Calculations on Mg3SSe2 (#71) with DFT (PBEsol) yield an E_f of -1.3 eV/atom.